Simulation summary

Formula  Space group  Case  Theory  Result
Al3PAs2  P3m1  +2.4% biaxial strain in the (0001) plane  DFT-PBEsol  volume 22.8 Å³ per atom
Mg3InAlS6  R3m  -  DFT (LDA)  formation energy -1.11 eV per atom